## monoclinic PbSrTl2I6 (C2/m, #12), -4.5% (001) biaxial strain, out-of-plane dimension fixed
r²SCAN results
orientationally averaged effective hole mass (harmonic average): 1.108 m₀
E(ε) − E(0): 26.11 meV/atom
average in-plane stress (σxx + σyy)/2 (tensile > 0): -2.374 GPa

## monoclinic Ge8S2Se5Te (Pm, #6)
PBE results
calculated min. direct gap: 0.700 eV

## Y3Sc2InN6 (Cm)
PBEsol results
average volume per atom: 13.0 Å³ per atom

## orthorhombic NiFe5 (Cmmm, #65), (001) in-plane biaxial strain of -0.75%
PET-OMat-S (machine-learned potential) results
E(ε) − E(0): 1.224 meV/atom
average in-plane stress (σxx + σyy)/2 (tensile > 0): -2.292 GPa

## rhombohedral GaScAs2 (R-3m, #166)
PET-MAD-S 1.6 (machine-learned potential) results
average volume per atom: 19.8 Å³ per atom

## orthorhombic lead fluoride (PbF2) (P212121, #19), [100], [010] shear strain component = +2.25%
PBEsol results
me*: 0.74 m₀

## GeCO4 (P2)
SevenNet-0 (machine-learned potential) results
average volume per atom: 10.6 Å³ per atom

## tetragonal AgRhBaAs2 (I-4m2, #119), (001) in-plane biaxial strain of -3%
PBE results
average DOS within approximately ±0.2 eV of the Fermi level: 0.839 states/eV per atom
E(ε) − E(0): 7.988 meV/atom
average in-plane stress (σxx + σyy)/2 (tensile > 0): -1.918 GPa

## orthorhombic ReMo3Te8 (Pmm2, #25)
r²SCAN+rVV10 results
ρ: 8.039 g/cm3
average distance from each atom to its closest neighbor: 2.704 Å
cell length a: 3.497 Å
unit cell dimension b: 14.31 Å
c-axis length: 6.169 Å
average of the 3 shortest interatomic distances from the Te site: 2.726 Å

## 3R-MoSSe (R3m, #160)
PBE+D3(BJ) results
ΔHf: -0.85 eV atom⁻¹

## Ga2AlAs3 (I-4m2), +3% biaxial strain in the (001) plane
HSE06@PBE results
calculated band gap: 0.83 eV

## hexagonal CuNb (P63/mmc, #194)
PBE results
average volume per atom: 16.6 Å³ per atom

## rock-salt HfN (Fm-3m)
LDA results
ρ: 14.34 g/cm3
cell length a: 4.467 Å
average of the 6 shortest interatomic distances from the Hf site: 2.234 Å
observed: density 14 g/cm³ (theoretical density), a = 4.54 Å (rock-salt)

## tetragonal Al2YLaO6 (P4/mmm, #123)
PBE results
average volume per atom: 10.7 Å³ per atom

## orthorhombic CoMgO2 (Pmn21, #31), +2% (010) biaxial strain, out-of-plane dimension fixed
rigid-ion Morse (force field) results
E(ε) − E(0): 7.088 meV/atom
average in-plane stress (σxx + σyy)/2 (tensile > 0): 4.541 GPa

## cubic CuNi2W (Fm-3m, #225)
PBEsol results
average DOS within approximately ±0.2 eV of the Fermi level: 0.856 states/eV per atom
⟨vF⟩: 2.489 10⁵ m/s